Simulation summary

Cu2 S3 Si1 [Cmc21], interstitial Si (Si_{i}) | r2SCAN with HSE06 band edges | PL FWHM (300 K, hole capture, initial charge -1): 0.28 eV
rutile GeO2 [P42/mnm], N-on-O substitution (N_{O}) | HSE06 | PL FWHM (300 K, hole capture, initial charge -1): 0.71 eV
AgPbAsS3 [P21/c], S vacancy, site 4e at 0.28 0.05 0.16 | r2SCAN with HSE06 band edges (remark: further charges may be stable) | free-to-bound emission linewidth at 300 K (electron capture in charge state +2): 0.38 eV
Ag1 F6 Sb1 [Ia-3], Ni-on-Sb substitution (Ni_{Sb}) | r2SCAN with HSE06 band edges (remark: further charges may be stable) | PL FWHM (300 K, hole capture, initial charge -2): 0.60 eV
zircon (ZrSiO4), O vacancy (V_{O}) | r2SCAN with HSE06 band edges (remark: further charges may be stable) | free-to-bound emission linewidth at 300 K (electron capture in charge state +1): 0.73 eV
Ruddlesden–Popper Ba3Sn2O7, Al-on-Sn substitution (Al_{Sn}) | r2SCAN with HSE06 band edges (remark: further charges may be stable) | free-to-bound emission linewidth at 300 K (electron capture in charge state 0): 0.57 eV
Al3 Ga1 N4 [Pmn21], N vacancy (V_{N}), Wyck. 4b, frac. coords. 0.24 0.66 0.38 | r2SCAN with HSE06 band edges | PL FWHM (300 K, hole capture, initial charge 0): 0.57 eV
Br1 Cl3 Mg2 [R-3m], Mg vacancy (V_{Mg}), Wyckoff position 3a (0, 0, 0) | r2SCAN+rVV10 with HSE06 band edges | free-to-bound emission linewidth at 300 K (electron capture in charge state -1): 0.71 eV
As2 Se3 [P-1], Sn-on-As substitution (Sn_{As}), atomic position 2i: 0.06, 0.13, 0.16 | r2SCAN+rVV10 with HSE06 band edges | free-to-bound emission linewidth at 300 K (electron capture in charge state 0): 0.22 eV
O9 Te2 V2 [P21/c], Mo-on-vanadium substitution (Mo_{V}), crystallographic site 4e, x/a = -0.0, y/b = 0.25, z/c = 0.04 | r2SCAN with HSE06 band edges (remark: further charges may be stable) | PL FWHM (300 K, hole capture, initial charge 0): 0.58 eV
Al4 O15 Sr6 Y2 [C2], Mg-on-Y substitution (Mg_{Y}) | r2SCAN with HSE06 band edges | free-to-bound emission linewidth at 300 K (electron capture in charge state 0): 0.70 eV
C-type Dy2O3, Cr at an interstitial site (Cr_{i}) | r2SCAN with HSE06 band edges (remark: further charges may be stable) | PL FWHM (300 K, hole capture, initial charge +2): 0.76 eV
Be1 S5 Zn4 [I-4m2], H at an interstitial site (H_{i}) | r2SCAN with HSE06 band edges | free-to-bound emission linewidth at 300 K (electron capture in charge state 0): 0.53 eV
O1-NiO2 [P-3m1], Cl-on-O substitution (Cl_{O}) | r2SCAN+rVV10 with HSE06 band edges | PL FWHM (300 K, hole capture, initial charge 0): 0.33 eV
layered monoclinic GeS2, F-on-S substitution (F_{S}), crystallographic site 4e, x/a = 0.22, y/b = 0.04, z/c = 0.38 | r2SCAN+rVV10 with HSE06 band edges (remark: further charges may be stable) | PL FWHM (300 K, hole capture, initial charge -1): 0.47 eV
Ba1 F12 Sb2 [P-1], Ge-on-Sb substitution (Ge_{Sb}) | r2SCAN+rVV10 with HSE06 band edges (remark: further charges may be stable) | free-to-bound emission linewidth at 300 K (electron capture in charge state 0): 0.92 eV